Relaxed structures from a DFT study of Mg on Si's site at the Si core of the basal 30° Shockley partial in SiC (P63mc)

They can include metastable forms and reference structures, such as a clean host or a free molecule. Learned potentials proposed many of the starting structures, and made any amorphous part.

The defect in the dipole's cell (C448MgSi447, charge +1, net moment 1 μB), relaxed in r2SCAN:
896
Lattice="19.1785 -20.1684 -0.681 18.2296 20.1684 0.7312 0 0 12.3107" pbc="T T T"
C 20.701 -0.313 0.035
C 25.886 -0.28 0.028
Si 17.141 0.311 0.043
Si 20.812 -2.203 0.149
C 15.393 -0.331 0.095
Si 11.867 0.265 0.05
C 17.276 -17.957 0.179
Si 20.839 -17.332 0.187
C 20.89 -15.442 0.242
Si 19.102 -4.73 0.236
C 19.049 -2.834 0.169
C 24.432 -2.801 0.206
Si 15.489 -2.22 0.2
Si 26.218 -2.12 0.238
C 15.557 -15.434 0.275
Si 19.118 -14.808 0.252
C 19.143 -12.913 0.286
C 24.502 -12.926 0.312
Si 15.589 -12.287 0.32
Si 20.928 -12.289 0.288
C 15.593 -10.404 0.323
C 20.933 -10.397 0.302
Si 17.37 -9.772 0.302
Si 22.715 -9.763 0.324
C 17.362 -7.879 0.287
C 22.706 -7.86 0.321
Si 15.582 -7.261 0.301
Si 20.918 -7.245 0.288
C 15.561 -5.376 0.276
C 20.895 -5.354 0.25
Si 13.78 -4.756 0.315
Si 24.473 -4.699 0.288
C 13.741 -2.864 0.28
Si 10.249 -2.319 0.338
C 13.809 -12.904 0.36
C 10.257 -10.393 0.428
C 26.288 -10.403 0.384
Si 12.038 -9.774 0.375
Si 28.071 -9.77 0.449
C 12.033 -7.894 0.357
Si 10.253 -7.286 0.418
Si 26.285 -7.215 0.392
C 10.249 -5.415 0.423
C 26.28 -5.3 0.362
C 28.067 -7.856 0.474
Si 8.479 -4.785 0.496
Si 29.894 -4.708 0.538
C 8.486 -2.908 0.535
C 31.672 -5.351 0.588
C 29.939 -2.813 0.6
Si 4.999 -2.222 0.647
Si 8.667 0.247 0.591
C 3.221 -2.845 0.66
Si 31.752 -2.188 0.676
C 5.075 -0.328 0.745
C 31.877 -0.293 0.827
Si 3.328 0.312 0.771
Si 30.126 0.349 0.813
Si 35.429 0.32 0.824
C 3.428 2.203 0.868
Si 7.051 2.787 0.935
Si 33.75 2.846 0.945
C 8.848 2.114 0.989
C 30.217 2.236 1.003
C 7.091 4.685 0.994
Si 5.305 5.338 0.961
Si 7.112 7.86 1.039
Si 28.504 2.94 1.131
Si 10.698 5.296 1.122
Si 32.026 5.377 1.06
C 10.69 7.212 1.123
C 28.489 4.81 1.172
Si 26.709 5.416 1.25
C 26.71 7.292 1.237
Si 12.472 7.853 1.206
Si 28.489 7.905 1.175
C 12.464 9.754 1.214
Si 24.926 10.399 1.23
C 24.929 12.279 1.224
Si 12.473 12.921 1.243
C 24.977 2.269 1.342
C 12.497 4.684 1.261
C 23.174 4.758 1.335
Si 16.074 5.351 1.333
C 16.051 7.246 1.286
C 21.381 7.267 1.315
Si 17.826 7.878 1.308
Si 23.15 7.899 1.291
C 17.817 9.766 1.293
C 23.149 9.776 1.269
Si 14.248 10.389 1.26
Si 19.595 10.4 1.294
C 14.253 12.291 1.278
C 19.603 12.293 1.299
Si 17.828 12.915 1.306
Si 23.158 12.909 1.27
C 17.853 14.805 1.334
C 23.174 14.791 1.299
Si 16.082 15.438 1.331
Si 21.411 15.431 1.333
C 14.339 2.189 1.429
C 19.701 2.216 1.444
Si 12.523 2.786 1.358
Si 17.912 2.838 1.438
Si 23.202 2.875 1.393
C 17.863 4.727 1.366
Si 21.395 5.378 1.353
C 16.134 17.333 1.389
Si 17.926 17.963 1.408
Si 25.049 0.38 1.486
C 18.008 19.859 1.486
C 18.054 -0.322 1.588
C 23.329 -0.293 1.582
Si 14.449 0.298 1.607
Si 19.797 0.321 1.556
C 19.935 -17.959 1.711
Si 18.174 -17.327 1.727
C 16.391 -2.847 1.739
C 21.726 -2.822 1.71
Si 18.145 -2.211 1.696
Si 23.495 -2.183 1.71
C 12.662 -0.352 1.699
C 18.219 -15.438 1.784
Si 16.453 -14.803 1.814
Si 21.796 -14.814 1.791
C 16.474 -12.912 1.849
C 21.82 -12.915 1.825
Si 18.255 -12.289 1.83
Si 23.608 -12.294 1.849
C 18.261 -10.401 1.839
Si 20.04 -9.768 1.839
C 14.694 -7.881 1.848
C 20.03 -7.872 1.828
Si 18.247 -7.253 1.82
C 18.224 -5.365 1.786
C 23.58 -5.336 1.828
Si 16.439 -4.74 1.797
Si 21.779 -4.72 1.784
C 27.188 -2.735 1.839
Si 12.827 -2.235 1.811
Si 12.928 -12.274 1.91
C 12.928 -10.399 1.905
C 23.61 -10.396 1.869
Si 14.704 -9.771 1.866
Si 25.394 -9.762 1.914
C 25.388 -7.848 1.921
Si 12.913 -7.266 1.884
Si 23.597 -7.234 1.865
C 12.894 -5.381 1.869
Si 11.113 -4.759 1.945
Si 27.183 -4.668 1.91
Si 9.364 -9.774 1.975
C 9.362 -7.9 1.963
Si 7.589 -7.276 2.023
Si 28.964 -7.229 2.031
C 7.598 -5.402 2.045
C 28.97 -5.321 2.046
C 11.066 -2.833 1.952
Si 5.839 -4.75 2.104
Si 32.582 -4.723 2.149
Si 7.666 -2.26 2.116
Si 29.018 -2.178 2.111
C 5.877 -2.857 2.16
C 32.633 -2.825 2.211
Si 2.35 -2.209 2.21
C 7.828 -0.368 2.194
Si 34.435 -2.202 2.253
C 2.423 -0.314 2.287
C 29.156 -0.274 2.336
Si 0.672 0.319 2.306
Si 6.028 0.287 2.274
C 34.523 -0.305 2.351
Si 32.767 0.331 2.371
C 6.127 2.175 2.442
Si 4.347 2.82 2.424
C 32.851 2.22 2.479
Si 31.105 2.864 2.541
C 4.396 4.713 2.483
Si 9.781 2.727 2.62
C 9.791 4.646 2.625
C 31.13 4.749 2.604
Si 8.001 5.309 2.558
C 8.008 7.222 2.583
Si 27.583 0.531 2.65
C 27.588 2.33 2.693
Si 29.377 5.417 2.693
C 29.378 7.291 2.703
Si 9.793 7.849 2.652
C 9.787 9.755 2.678
Si 11.569 10.391 2.744
Si 25.817 2.928 2.848
C 25.824 4.79 2.811
Si 13.394 5.329 2.802
C 13.375 7.231 2.761
C 24.042 7.282 2.828
Si 15.153 7.867 2.812
Si 25.816 7.904 2.782
C 15.143 9.76 2.806
C 20.485 9.771 2.832
C 25.815 9.775 2.76
Si 16.925 10.395 2.829
Si 22.261 10.404 2.812
C 11.569 12.301 2.768
C 16.931 12.292 2.84
C 22.268 12.29 2.811
Si 15.153 12.915 2.826
Si 20.495 12.915 2.838
C 11.607 2.135 2.899
C 15.19 4.714 2.872
C 20.523 4.738 2.905
Si 18.74 5.363 2.898
Si 24.046 5.402 2.856
C 18.719 7.256 2.854
Si 20.49 7.887 2.852
C 15.178 14.808 2.854
C 20.517 14.801 2.867
Si 18.75 15.435 2.882
C 18.797 17.329 2.937
C 17.035 2.206 2.987
C 22.346 2.233 2.954
Si 15.236 2.824 2.957
Si 20.565 2.851 2.97
C 15.402 -0.335 3.14
C 20.687 -0.312 3.117
C 26.029 -0.265 3.081
Si 17.145 0.311 3.101
Si 22.423 0.339 3.084
C 19.046 -2.835 3.249
Si 20.807 -2.201 3.229
C 17.274 -17.956 3.254
Si 20.842 -17.332 3.262
C 20.891 -15.441 3.319
Si 19.119 -14.807 3.328
C 20.894 -5.354 3.329
Si 19.101 -4.73 3.315
C 13.741 -2.868 3.336
C 24.438 -2.793 3.284
Si 15.489 -2.223 3.265
Si 26.224 -2.157 3.317
Si 11.791 0.254 3.299
C 15.557 -15.432 3.351
C 13.809 -12.904 3.436
C 19.143 -12.912 3.363
C 24.5 -12.923 3.39
Si 15.589 -12.286 3.396
Si 20.928 -12.289 3.366
C 15.593 -10.403 3.398
C 20.933 -10.398 3.38
Si 17.371 -9.771 3.378
Si 22.714 -9.765 3.402
C 12.033 -7.894 3.434
C 17.362 -7.879 3.363
C 22.705 -7.862 3.399
Si 15.583 -7.261 3.378
Si 20.917 -7.246 3.366
C 15.562 -5.377 3.35
C 26.278 -5.304 3.443
Si 13.782 -4.758 3.387
Si 24.472 -4.699 3.367
C 10.257 -10.391 3.505
C 26.288 -10.403 3.462
Si 12.037 -9.774 3.451
Si 28.071 -9.771 3.527
Si 10.253 -7.287 3.486
Si 26.283 -7.218 3.472
C 10.248 -5.417 3.493
C 28.066 -7.857 3.552
Si 8.476 -4.791 3.585
Si 29.889 -4.698 3.613
C 8.474 -2.918 3.646
Si 10.229 -2.317 3.599
C 31.668 -5.346 3.665
C 3.222 -2.845 3.731
C 29.921 -2.788 3.667
Si 5.002 -2.222 3.716
Si 31.742 -2.191 3.749
C 5.086 -0.327 3.788
Si 3.334 0.312 3.827
Si 8.594 0.262 3.841
C 31.832 -0.292 3.888
Si 35.429 0.322 3.897
C 3.431 2.202 3.942
Si 30.09 0.371 3.96
Si 7.037 2.803 4.021
Si 33.748 2.849 4.02
Si 5.301 5.343 4.039
C 8.813 2.138 4.085
C 30.197 2.248 4.082
C 7.083 4.695 4.073
Si 32.026 5.377 4.136
Si 7.112 7.859 4.117
C 10.218 -0.508 4.162
Si 28.476 2.935 4.231
C 28.48 4.797 4.238
Si 10.699 5.297 4.197
C 10.69 7.212 4.199
C 12.502 4.688 4.332
Si 26.707 5.42 4.328
C 26.709 7.294 4.315
Si 12.472 7.852 4.283
Si 28.487 7.908 4.25
C 12.464 9.754 4.292
C 23.149 9.776 4.346
Si 14.248 10.39 4.338
Si 24.926 10.4 4.307
C 24.93 12.28 4.3
Si 12.471 12.923 4.32
Si 23.159 12.909 4.345
C 24.985 2.26 4.417
Si 12.536 2.796 4.429
C 17.862 4.725 4.445
C 23.178 4.756 4.413
Si 16.073 5.349 4.411
Si 21.398 5.377 4.43
C 16.051 7.246 4.364
C 21.383 7.266 4.393
Si 17.825 7.877 4.386
Si 23.151 7.899 4.368
C 17.817 9.766 4.371
Si 19.595 10.4 4.372
C 14.251 12.293 4.355
C 19.603 12.292 4.377
Si 17.828 12.915 4.383
C 17.853 14.805 4.412
C 23.175 14.791 4.372
Si 16.083 15.437 4.407
Si 21.411 15.431 4.409
C 14.356 2.191 4.501
C 19.699 2.216 4.525
Si 17.909 2.836 4.518
Si 23.208 2.872 4.47
C 16.135 17.333 4.464
Si 17.926 17.963 4.485
C 23.343 -0.292 4.625
Si 19.788 0.321 4.637
Si 25.07 0.373 4.568
C 18.007 19.859 4.563
C 18.037 -0.321 4.671
Si 14.534 0.297 4.67
C 19.939 -17.959 4.786
Si 18.176 -17.327 4.801
C 16.381 -2.843 4.818
C 21.727 -2.822 4.786
Si 18.139 -2.21 4.775
Si 23.494 -2.182 4.785
C 12.846 -0.367 4.755
C 18.22 -15.438 4.861
Si 16.454 -14.802 4.89
Si 21.792 -14.811 4.87
C 16.473 -12.91 4.926
C 21.819 -12.913 4.903
Si 18.255 -12.288 4.908
Si 23.607 -12.294 4.927
C 18.26 -10.401 4.916
C 23.61 -10.396 4.948
Si 14.709 -9.776 4.943
Si 20.04 -9.768 4.917
C 14.705 -7.894 4.926
C 20.029 -7.871 4.906
Si 18.245 -7.253 4.898
Si 23.596 -7.234 4.942
C 12.927 -5.42 4.947
C 18.221 -5.364 4.865
C 23.579 -5.336 4.904
Si 16.434 -4.738 4.876
Si 21.779 -4.72 4.862
C 27.19 -2.737 4.917
Si 12.872 -2.262 4.885
Si 12.927 -12.273 4.986
C 12.929 -10.397 4.982
Si 25.394 -9.762 4.992
C 9.365 -7.892 5.041
C 25.387 -7.848 5.001
Si 12.93 -7.286 4.962
Si 11.153 -4.838 5.019
Si 27.186 -4.668 4.99
C 11.167 -3.01 5.022
Si 9.366 -9.77 5.053
Si 7.588 -7.278 5.102
Si 28.965 -7.228 5.107
C 7.59 -5.407 5.125
C 28.972 -5.319 5.122
Si 5.829 -4.756 5.182
Si 32.583 -4.723 5.224
C 5.844 -2.87 5.24
Si 7.602 -2.252 5.198
Si 29.019 -2.155 5.207
C 32.634 -2.824 5.28
Si 2.358 -2.209 5.286
Si 34.436 -2.202 5.324
C 7.616 -0.358 5.295
C 2.443 -0.314 5.361
C 34.522 -0.305 5.414
Si 0.683 0.318 5.38
Si 5.93 0.303 5.365
Si 32.77 0.334 5.437
C 29.148 -0.257 5.469
C 6.102 2.188 5.522
C 32.849 2.223 5.549
Si 4.336 2.832 5.505
Si 31.104 2.87 5.621
C 4.39 4.721 5.561
Si 8.003 5.31 5.635
Si 9.799 2.74 5.687
C 9.797 4.653 5.702
C 31.128 4.753 5.678
C 8.008 7.222 5.662
Si 9.793 7.848 5.73
C 27.586 2.371 5.777
Si 29.375 5.421 5.759
C 13.373 7.229 5.84
C 29.377 7.293 5.775
C 9.787 9.755 5.756
C 25.816 9.778 5.838
Si 11.569 10.391 5.821
C 11.569 12.301 5.845
C 10.244 -0.516 5.901
Si 25.831 2.935 5.919
C 25.82 4.798 5.889
Si 13.391 5.326 5.883
Si 24.047 5.404 5.935
C 18.721 7.256 5.932
C 24.042 7.285 5.905
Si 15.152 7.866 5.89
Si 20.492 7.886 5.929
Si 25.816 7.906 5.859
C 15.143 9.759 5.883
C 20.486 9.771 5.91
Si 16.924 10.395 5.907
Si 22.261 10.404 5.89
C 16.931 12.291 5.917
C 22.269 12.291 5.889
Si 15.153 12.915 5.904
Si 20.496 12.916 5.916
C 15.178 14.808 5.931
C 20.519 14.802 5.944
C 11.637 2.154 5.959
C 22.356 2.23 6.032
Si 15.232 2.823 6.038
Si 20.571 2.849 6.047
C 15.188 4.713 5.953
C 20.527 4.736 5.982
Si 18.742 5.362 5.975
Si 18.752 15.436 5.959
C 18.802 17.331 6.013
C 25.941 -0.285 6.097
Si 27.584 0.551 6.13
C 17.032 2.206 6.069
C 20.705 -0.312 6.191
Si 11.867 0.265 6.206
Si 17.14 0.312 6.199
Si 22.449 0.337 6.151
C 17.276 -17.955 6.327
Si 20.839 -17.332 6.341
C 19.049 -2.834 6.325
Si 20.812 -2.201 6.305
C 15.392 -0.331 6.251
C 15.557 -15.431 6.426
C 20.89 -15.441 6.398
Si 19.118 -14.808 6.407
C 19.143 -12.912 6.441
Si 20.928 -12.289 6.444
C 17.362 -7.879 6.442
Si 20.917 -7.245 6.444
C 15.561 -5.376 6.431
C 20.895 -5.353 6.407
Si 19.102 -4.73 6.392
Si 24.47 -4.7 6.444
C 13.74 -2.864 6.435
C 24.428 -2.801 6.36
Si 15.488 -2.219 6.355
Si 26.204 -2.147 6.378
C 13.808 -12.902 6.513
C 24.502 -12.926 6.468
Si 15.589 -12.286 6.475
C 15.594 -10.403 6.479
C 20.933 -10.397 6.458
C 26.288 -10.403 6.54
Si 12.038 -9.774 6.53
Si 17.371 -9.771 6.457
Si 22.714 -9.763 6.48
C 12.033 -7.893 6.512
C 22.706 -7.861 6.478
Si 15.582 -7.261 6.456
C 26.279 -5.3 6.522
Si 13.78 -4.756 6.47
Si 10.249 -2.319 6.494
C 10.258 -10.392 6.582
Si 28.071 -9.77 6.604
C 28.066 -7.856 6.629
Si 10.253 -7.286 6.574
Si 26.284 -7.215 6.55
C 10.249 -5.415 6.578
C 31.673 -5.349 6.741
Si 8.479 -4.785 6.651
Si 29.896 -4.702 6.688
C 8.486 -2.908 6.69
C 29.94 -2.799 6.737
Si 8.667 0.247 6.747
C 3.221 -2.845 6.815
Si 4.999 -2.222 6.802
Si 31.76 -2.193 6.824
C 5.075 -0.328 6.9
Si 3.328 0.312 6.926
C 31.889 -0.296 6.958
Si 30.159 0.35 7.028
Si 35.434 0.323 6.966
C 3.428 2.203 7.022
C 8.848 2.114 7.144
Si 7.051 2.787 7.091
Si 33.751 2.85 7.094
C 7.091 4.685 7.149
Si 5.305 5.338 7.116
C 30.208 2.246 7.158
Si 32.026 5.38 7.212
Si 7.112 7.86 7.195
Si 28.491 2.977 7.291
C 28.492 4.827 7.316
Si 10.698 5.296 7.278
C 10.69 7.212 7.279
Si 28.488 7.907 7.327
C 12.497 4.684 7.416
Si 26.711 5.423 7.405
C 16.052 7.246 7.441
C 26.709 7.296 7.392
Si 12.472 7.853 7.361
Si 23.152 7.899 7.446
C 12.464 9.754 7.37
C 17.818 9.766 7.448
C 23.149 9.776 7.424
Si 14.248 10.39 7.416
Si 19.596 10.4 7.449
Si 24.926 10.4 7.385
C 14.253 12.291 7.433
C 24.929 12.279 7.379
Si 12.473 12.922 7.398
Si 23.158 12.909 7.425
C 25 2.255 7.495
Si 12.522 2.786 7.513
Si 23.218 2.869 7.549
C 17.864 4.726 7.521
C 23.182 4.753 7.491
Si 16.074 5.35 7.488
Si 21.4 5.375 7.509
C 21.384 7.265 7.471
Si 17.826 7.877 7.463
C 19.604 12.293 7.454
Si 17.828 12.915 7.461
C 17.854 14.805 7.488
C 23.174 14.791 7.454
Si 16.083 15.438 7.484
Si 21.411 15.431 7.489
C 16.136 17.334 7.537
Si 25.079 0.364 7.648
C 14.339 2.19 7.585
C 19.703 2.216 7.6
Si 17.913 2.838 7.594
Si 17.927 17.964 7.559
C 18.011 19.859 7.632
C 18.056 -0.322 7.744
C 23.353 -0.296 7.723
Si 19.799 0.321 7.71
Si 14.449 0.298 7.763
C 19.934 -17.959 7.865
Si 18.173 -17.328 7.88
C 18.218 -15.439 7.939
Si 21.795 -14.815 7.947
C 18.224 -5.365 7.942
Si 21.78 -4.719 7.941
C 16.392 -2.847 7.894
C 21.73 -2.821 7.866
Si 18.146 -2.211 7.852
Si 23.5 -2.185 7.868
C 12.661 -0.352 7.854
Si 16.452 -14.804 7.968
C 16.473 -12.912 8.004
C 21.82 -12.915 7.98
Si 18.255 -12.289 7.985
Si 23.608 -12.294 8.004
C 18.261 -10.401 7.994
C 23.611 -10.395 8.025
Si 14.705 -9.77 8.021
Si 20.04 -9.768 7.994
C 14.695 -7.881 8.004
C 20.03 -7.872 7.984
Si 12.913 -7.266 8.04
Si 18.247 -7.253 7.975
Si 23.597 -7.232 8.022
C 12.894 -5.38 8.025
C 23.581 -5.333 7.985
Si 16.439 -4.74 7.953
C 27.208 -2.714 7.987
Si 12.827 -2.235 7.966
Si 12.929 -12.272 8.065
C 12.929 -10.397 8.06
Si 9.365 -9.775 8.131
Si 25.394 -9.761 8.07
C 9.363 -7.901 8.118
C 25.388 -7.846 8.079
Si 11.113 -4.759 8.1
Si 27.192 -4.658 8.065
C 11.066 -2.833 8.108
Si 7.589 -7.276 8.178
Si 28.966 -7.228 8.184
C 7.598 -5.402 8.2
C 28.976 -5.32 8.197
Si 5.839 -4.75 8.259
Si 32.586 -4.725 8.303
C 5.876 -2.857 8.316
Si 7.665 -2.26 8.272
Si 29.065 -2.167 8.283
C 7.827 -0.368 8.35
C 32.642 -2.828 8.358
Si 2.35 -2.209 8.364
Si 34.443 -2.201 8.402
C 2.422 -0.314 8.441
Si 6.027 0.287 8.43
C 34.55 -0.306 8.489
Si 0.671 0.319 8.459
Si 32.805 0.333 8.513
Si 27.667 0.55 8.484
C 29.306 -0.295 8.567
C 6.127 2.174 8.597
C 32.862 2.223 8.624
Si 4.346 2.82 8.58
C 4.396 4.713 8.639
Si 31.115 2.868 8.696
Si 8.001 5.309 8.713
C 8.008 7.222 8.739
Si 9.781 2.727 8.775
C 9.791 4.646 8.781
C 31.134 4.755 8.755
Si 29.384 5.428 8.837
Si 9.793 7.849 8.807
C 9.787 9.756 8.833
C 27.63 2.368 8.862
C 13.375 7.231 8.916
C 29.38 7.299 8.857
Si 25.817 7.905 8.937
C 25.816 9.776 8.917
Si 11.57 10.391 8.899
C 11.57 12.301 8.922
Si 25.853 2.92 9.001
C 15.19 4.714 9.027
C 25.83 4.788 8.966
Si 13.394 5.329 8.957
Si 24.052 5.399 9.012
C 18.72 7.256 9.01
C 24.044 7.281 8.983
Si 15.153 7.866 8.967
Si 20.491 7.886 9.006
C 15.144 9.759 8.961
C 20.485 9.771 8.987
Si 16.925 10.395 8.984
Si 22.261 10.403 8.967
C 16.933 12.291 8.995
C 22.268 12.29 8.967
Si 15.154 12.914 8.981
Si 20.495 12.915 8.993
C 15.181 14.807 9.008
C 20.517 14.801 9.022
Si 18.75 15.436 9.037
C 11.606 2.135 9.055
C 17.035 2.206 9.141
C 22.353 2.23 9.107
Si 15.236 2.824 9.112
Si 20.57 2.85 9.124
C 20.525 4.736 9.059
Si 18.741 5.362 9.053
C 18.796 17.33 9.091
C 26.1 -0.23 9.247
Si 22.436 0.337 9.229
C 15.402 -0.335 9.295
C 20.696 -0.312 9.269
Si 17.146 0.311 9.256
C 17.277 -17.957 9.41
Si 20.84 -17.333 9.418
C 19.048 -2.834 9.405
C 24.453 -2.782 9.438
Si 15.489 -2.223 9.42
Si 20.811 -2.201 9.384
C 15.557 -15.434 9.507
C 20.89 -15.442 9.475
Si 19.117 -14.809 9.484
C 19.143 -12.913 9.519
C 24.5 -12.923 9.545
Si 20.928 -12.29 9.521
C 20.933 -10.398 9.535
Si 17.371 -9.772 9.534
C 17.362 -7.879 9.519
Si 15.583 -7.261 9.533
Si 20.917 -7.246 9.522
C 15.562 -5.376 9.506
C 20.895 -5.354 9.485
Si 13.782 -4.758 9.542
Si 19.102 -4.73 9.471
Si 24.48 -4.691 9.521
C 13.741 -2.868 9.492
Si 26.246 -2.129 9.468
Si 11.791 0.254 9.454
C 13.809 -12.903 9.592
Si 15.589 -12.287 9.552
C 15.593 -10.404 9.553
C 26.288 -10.403 9.617
Si 12.038 -9.774 9.607
Si 22.714 -9.764 9.558
C 12.033 -7.894 9.59
C 22.705 -7.862 9.555
Si 10.253 -7.287 9.642
Si 26.287 -7.211 9.627
C 10.248 -5.418 9.648
C 26.285 -5.293 9.598
C 10.258 -10.392 9.662
Si 28.071 -9.769 9.682
C 28.067 -7.854 9.706
Si 8.476 -4.791 9.74
C 31.677 -5.354 9.82
Si 29.901 -4.71 9.766
C 8.474 -2.918 9.801
C 29.954 -2.822 9.816
Si 10.228 -2.317 9.754
C 3.221 -2.844 9.887
Si 5.001 -2.222 9.871
Si 31.77 -2.189 9.903
C 5.084 -0.327 9.944
C 31.941 -0.296 10.026
Si 3.331 0.312 9.983
Si 8.594 0.262 9.996
Si 30.206 0.332 10.101
Si 35.433 0.32 10.054
C 3.43 2.202 10.097
C 8.812 2.138 10.241
C 30.237 2.241 10.234
Si 7.037 2.802 10.176
Si 33.751 2.846 10.176
C 7.083 4.695 10.228
Si 5.301 5.343 10.195
C 10.218 -0.508 10.317
Si 32.026 5.378 10.292
Si 7.112 7.86 10.272
Si 28.52 2.951 10.36
C 28.496 4.822 10.394
Si 10.699 5.297 10.352
C 10.691 7.212 10.355
Si 12.472 7.852 10.438
Si 28.489 7.906 10.407
C 12.465 9.754 10.447
C 12.503 4.688 10.487
Si 26.713 5.417 10.483
C 16.051 7.245 10.519
C 21.383 7.266 10.548
C 26.711 7.293 10.47
Si 17.826 7.877 10.541
Si 23.151 7.899 10.522
C 17.817 9.766 10.526
C 23.15 9.776 10.501
Si 14.249 10.389 10.493
Si 19.595 10.4 10.527
Si 24.926 10.4 10.462
C 14.255 12.29 10.511
C 19.604 12.293 10.532
C 24.929 12.28 10.456
Si 12.475 12.92 10.476
Si 17.828 12.915 10.539
Si 23.159 12.909 10.501
C 23.175 14.791 10.527
C 24.988 2.261 10.57
Si 12.536 2.796 10.584
Si 23.211 2.872 10.624
C 17.862 4.725 10.599
C 23.178 4.755 10.567
Si 16.073 5.349 10.566
Si 21.398 5.377 10.585
C 17.853 14.805 10.567
Si 16.083 15.438 10.563
Si 21.411 15.431 10.564
C 16.134 17.334 10.62
Si 17.926 17.963 10.641
Si 25.057 0.375 10.742
C 14.356 2.191 10.656
C 19.7 2.215 10.677
Si 17.91 2.836 10.671
C 18.009 19.858 10.719
C 18.039 -0.321 10.824
C 23.34 -0.299 10.78
Si 14.534 0.297 10.825
Si 19.792 0.321 10.789
C 19.938 -17.96 10.944
C 21.731 -2.822 10.94
Si 18.14 -2.21 10.93
Si 23.502 -2.186 10.942
C 12.846 -0.367 10.911
Si 18.174 -17.33 10.96
C 18.219 -15.44 11.017
Si 16.452 -14.804 11.047
Si 21.792 -14.811 11.025
C 18.221 -5.364 11.02
Si 16.434 -4.738 11.031
Si 21.781 -4.72 11.016
C 16.381 -2.843 10.973
Si 12.872 -2.261 11.04
C 16.473 -12.912 11.082
C 21.819 -12.913 11.058
Si 12.928 -12.274 11.144
Si 18.255 -12.289 11.063
Si 23.607 -12.294 11.082
C 12.929 -10.398 11.138
C 18.26 -10.401 11.072
C 23.611 -10.396 11.103
Si 14.709 -9.777 11.099
Si 20.039 -9.768 11.072
Si 25.394 -9.761 11.147
C 14.705 -7.894 11.081
C 20.029 -7.871 11.061
Si 12.93 -7.286 11.117
Si 18.245 -7.253 11.053
Si 23.598 -7.232 11.096
C 12.927 -5.42 11.102
C 23.583 -5.333 11.057
Si 27.193 -4.651 11.146
C 27.212 -2.708 11.077
Si 9.366 -9.771 11.209
C 9.365 -7.893 11.197
C 25.389 -7.847 11.154
Si 11.153 -4.838 11.175
C 11.167 -3.01 11.177
Si 7.588 -7.278 11.257
Si 28.965 -7.227 11.263
C 7.59 -5.407 11.281
C 28.975 -5.32 11.277
Si 5.829 -4.756 11.337
Si 29.084 -2.152 11.349
Si 32.584 -4.725 11.382
C 5.844 -2.87 11.395
C 32.636 -2.826 11.445
Si 7.602 -2.252 11.353
Si 2.357 -2.209 11.443
C 7.615 -0.358 11.45
Mg 27.563 0.431 11.41
Si 34.438 -2.202 11.486
C 2.441 -0.314 11.519
Si 0.68 0.317 11.539
Si 5.93 0.303 11.521
C 29.401 -0.34 11.571
C 34.538 -0.307 11.583
Si 32.788 0.326 11.605
C 6.102 2.188 11.677
C 32.86 2.219 11.711
Si 4.335 2.832 11.66
C 4.39 4.721 11.717
Si 9.799 2.74 11.843
Si 31.116 2.866 11.774
C 31.133 4.752 11.838
Si 8.003 5.31 11.79
C 8.009 7.222 11.817
C 27.606 2.5 11.925
C 9.797 4.653 11.857
Si 29.379 5.418 11.923
C 29.378 7.292 11.937
Si 9.793 7.848 11.885
C 9.787 9.755 11.911
C 25.818 4.801 12.043
Si 13.392 5.326 12.038
C 13.373 7.229 11.995
Si 15.152 7.865 12.045
Si 25.817 7.904 12.015
C 15.143 9.759 12.039
C 25.817 9.777 11.994
Si 11.57 10.391 11.976
Si 22.261 10.404 12.045
C 11.57 12.3 12
C 22.269 12.291 12.044
C 10.244 -0.516 12.056
C 11.637 2.154 12.114
Si 25.829 2.92 12.08
C 15.188 4.713 12.108
C 20.525 4.737 12.136
Si 18.741 5.363 12.13
Si 24.042 5.403 12.089
C 18.72 7.256 12.087
C 24.042 7.285 12.061
Si 20.491 7.887 12.084
C 20.486 9.771 12.065
Si 16.925 10.394 12.062
C 16.932 12.291 12.073
Si 15.153 12.915 12.059
Si 20.496 12.916 12.071
C 15.179 14.808 12.087
C 20.519 14.802 12.1
Si 18.751 15.436 12.115
C 17.033 2.206 12.223
C 22.352 2.23 12.184
Si 15.232 2.823 12.193
Si 20.568 2.849 12.201
C 18.8 17.331 12.17
Si 22.443 0.337 12.311
